Simulation summary

When the reaction Al(hfac)(CH3)2* → Al(hfac)(CH3)* + CH3* on Cu(111) (hfac: hexafluoroacetylacetonate) is calculated with RPBE//rev-vdW-DF2 (remark: the reactant is unbound in this method, so this means little), the E$_{TS}$ − E$_{IS}$, with the adsorbed reactant as initial state is 1.86 eV.
We ran optB88-vdW//rev-vdW-DF2 on the surface reaction Al(N(CH$_{3}$)$_{2}$)_ads → Al_ads + N(CH$_{3}$)$_{2}$_ads on Al/Ir-terminated IrAl(110) (remark: the same calculation in rev-vdW-DF2 missed its lab check) and found that its E$_{TS}$ − E$_{IS}$, with the adsorbed reactant as initial state is 1.33 eV.
We ran RPBE//rev-vdW-DF2 on the loss of one H atom from adsorbed N$_{2}$H$_{4}$ to the Ru(0001) surface, leaving NH$_{2}$NH* and H*, at an oxygen precoverage of 11.8 atoms per nm² (surface cell area 1.02 nm²) and found that its E$_{TS}$ − E$_{IS}$, with the adsorbed reactant as initial state is 1.59 eV, its reverse E$_{a}$ relative to isolated adsorbed products is 1.14 eV and its E$_{TS}$(covered) − E$_{TS}$(clean), both relative to the gas phase is 0.86 eV.
We ran optB88-vdW//rev-vdW-DF2 on ScCl$_{3}$* → ScCl$_{2}$* + Cl* on Al-precovered Al/Sc-terminated Al$_{3}$Sc(111) (16.4 Al/nm²) (surface cell area 1.16 nm²) (remark: the same calculation in rev-vdW-DF2 missed its lab check on clean surfaces' barriers; the surface itself rearranges; the barrier may be too high, as the path starts above the reactants' lowest state; the layer rearranges into a lower form than its reference) and found that its E$_{TS}$ − E$_{IS}$, with the adsorbed reactant as initial state is 1.15 eV.
When CH$_{3}$O* + SiH* formation from SiHOCH$_{3}$* on the (210) plane of HfSi with a terminating Si layer (unit cell edges b < c < a) is calculated with optB88-vdW//rev-vdW-DF2 (remark: the same calculation in rev-vdW-DF2 missed its lab check), the E$_{TS}$ − E$_{IS}$, with the adsorbed reactant as initial state is 0.40 eV.
We ran rev-vdW-DF2 on the splitting of the HF adsorbate into fluorine and hydrogen adatoms on the silicon-terminated (011) face of PtSi (unit-cell edges b < a < c) (remark: this method missed its lab check) and found that its E$_{TS}$ − E$_{IS}$, with the adsorbed reactant as initial state is 0.27 eV and its E$_{TS}$ relative to the gas-phase reactant is 0.04 eV.
When the reaction Cu(cod)* → Cu(cyclo[CH2CH2CHCHCH2CHCHCH])* + H* on Al-terminated θ-CuAl2(001) (cod: 1,5-cyclooctadiene) is calculated with rev-vdW-DF2 (remark: this method missed its lab check; the barrier may be too low, as DFT didn't follow the whole path), the E$_{TS}$ − E$_{IS}$, with the adsorbed reactant as initial state is 1.26 eV.
When the reaction TiCpCl* → TiCl* + (Cp)* on Si-terminated C54-TiSi2(111) is calculated with r2SCAN+rVV10//rev-vdW-DF2 (remark: the same calculation in rev-vdW-DF2 missed its lab check; the saddle is mainly another motion than the bond's breaking), the E$_{TS}$ − E$_{IS}$, with the adsorbed reactant as initial state is 1.41 eV.
When scission of CH$_{3}$N* into CH$_{3}$* and N* on γ-TiAl(110) terminated by Al is calculated with r2SCAN+rVV10//rev-vdW-DF2 (remark: the same calculation in rev-vdW-DF2 missed its lab check; the slab's lower magnetic state isn't used), the E$_{TS}$ − E$_{IS}$, with the adsorbed reactant as initial state is 1.17 eV.
When the acac-release step BHOC(CH$_{3}$)(CHC(CH$_{3}$)(O))* ⟶ acac* + BH* at the Ir(111) surface (acac: acetylacetonate) is calculated with rev-vdW-DF2 (remark: this method missed its lab check), the E$_{TS}$ − E$_{IS}$, with the adsorbed reactant as initial state is 0.70 eV.
We ran RPBE//rev-vdW-DF2 on the reaction CH3* → CH2* + H* on Mo(110) precovered with 5.3 CH3 per nm² (1.12 nm² cell) and found that its E$_{TS}$ − E$_{IS}$, with the adsorbed reactant as initial state is 0.57 eV and its E$_{TS}$(covered) − E$_{TS}$(clean), both relative to the gas phase is 0.61 eV.
When the surface dissociation step CH$_{2}$CCH* + * → CHCCH* + H* on Ni/Si-terminated NiSi(111) is calculated with r2SCAN+rVV10//rev-vdW-DF2 (remark: the same calculation in rev-vdW-DF2 missed its lab check), the E$_{TS}$ − E$_{IS}$, with the adsorbed reactant as initial state is 1.22 eV.
When dissociation of adsorbed AlH(CH$_{3}$)F into AlH(CH$_{3}$)* and F* on Al-terminated Al$_{3}$Ta(110) is calculated with RPBE//rev-vdW-DF2 (remark: the top lies below the separated reactants or products), the E$_{TS}$ − E$_{IS}$, with the adsorbed reactant as initial state is 0.56 eV and the E$_{TS}$ relative to the gas-phase reactant is -0.89 eV.
We ran rev-vdW-DF2 on the reaction MoH2Cp2* → MoHCp2* + H* on Mo/N-terminated β-Mo2N(001) (remark: this method missed its lab check; it probably has a faster way to split) and found that its E$_{TS}$ − E$_{IS}$, with the adsorbed reactant as initial state is 0.46 eV and its E$_{TS}$ relative to the gas-phase reactant is -3.43 eV.
We ran optB88-vdW//rev-vdW-DF2 on dissociation of adsorbed SiCl$_{3}$F into SiCl$_{2}$F* and Cl* on Si-terminated TaSi$_{2}$(10$\bar{1}$2) (remark: the same calculation in rev-vdW-DF2 missed its lab check) and found that its E$_{TS}$ − E$_{IS}$, with the adsorbed reactant as initial state is 0.62 eV and its E$_{TS}$ relative to the gas-phase reactant is 0.12 eV.
When SiH$_{3}$OH* dissociation into SiH$_{3}$* and OH* on W(110) is calculated with rev-vdW-DF2 (remark: this method missed its lab check; it probably has a faster way to split), the E$_{TS}$ − E$_{IS}$, with the adsorbed reactant as initial state is 0.54 eV and the E$_{TS}$ relative to the gas-phase reactant is -2.29 eV.
When the reaction Al(CH3)(Cp)* → Al(Cp)* + CH3* on Al/Co-terminated CoAl(110) is calculated with r2SCAN+rVV10//rev-vdW-DF2 (remark: the same calculation in rev-vdW-DF2 missed its lab check; the slab's lower magnetic state isn't used), the E$_{TS}$ − E$_{IS}$, with the adsorbed reactant as initial state is 1.09 eV.
We ran rev-vdW-DF2 on the reaction Ni(iPr-dad)* → Ni* + iPr-dad* on Al/Ni-terminated NiAl(110) (iPr-dad: 1,4-diisopropyl-1,4-diazabutadiene) (remark: this method missed its lab check; only an estimate, as no saddle converged) and found that its E$_{TS}$ − E$_{IS}$, with the adsorbed reactant as initial state is 0.49 eV.
We ran rev-vdW-DF2 on the reaction Rh(C2H5)Cl2* → RhCl2* + C2H5* on Al/Rh-terminated RhAl(110) (remark: this method missed its lab check) and found that its E$_{TS}$ − E$_{IS}$, with the adsorbed reactant as initial state is 0.83 eV.
When the reaction Rh(cod)(Cp)* → Rh(cod)* + (Cp)* on Rh(111) (cod: 1,5-cyclooctadiene) is calculated with r2SCAN+rVV10//rev-vdW-DF2 (remark: the same calculation in rev-vdW-DF2 missed its lab check; the path may rise further; only an estimate, as no saddle converged; the slab's lower magnetic state isn't used), the E$_{TS}$ − E$_{IS}$, with the adsorbed reactant as initial state is 0.50 eV and the E$_{TS}$ relative to the gas-phase reactant is -1.43 eV.
We ran RPBE//rev-vdW-DF2 on the splitting of CH$_{2}$CHCHN(CH$_{2}$)CH$_{2}$* into CH$_{2}$NCH$_{2}$* and CH$_{2}$CHCH* on the NiSi$_{2}$(111) surface with silicon as the outermost layer and found that its E$_{TS}$ − E$_{IS}$, with the adsorbed reactant as initial state is 1.33 eV.
When the acac-release step BHOC(CH$_{3}$)(CHC(CH$_{3}$)(O))* ⟶ acac* + BH* at the Ni(111) surface (acac: acetylacetonate) is calculated with optB88-vdW//rev-vdW-DF2 (remark: the same calculation in rev-vdW-DF2 missed its lab check), the E$_{TS}$ − E$_{IS}$, with the adsorbed reactant as initial state is 1.19 eV.
When the elementary step CH$_{3}$C(CH$_{3}$)NH* → CH$_{3}$C(CH$_{3}$)N* + H* on Si-terminated MoSi$_{2}$(10$\bar{1}$1) (hexagonal phase) is calculated with r2SCAN+rVV10//rev-vdW-DF2 (remark: the same calculation in rev-vdW-DF2 missed its lab check), the E$_{TS}$ − E$_{IS}$, with the adsorbed reactant as initial state is 1.17 eV and the E$_{TS}$ relative to the gas-phase reactant is -0.95 eV.
When dissociation of adsorbed AlBrI$_{3}$ into AlBrI$_{2}$* and I* on Al-terminated Al$_{3}$Ti(110) is calculated with rev-vdW-DF2 (remark: this method missed its lab check), the E$_{TS}$ − E$_{IS}$, with the adsorbed reactant as initial state is 0.79 eV.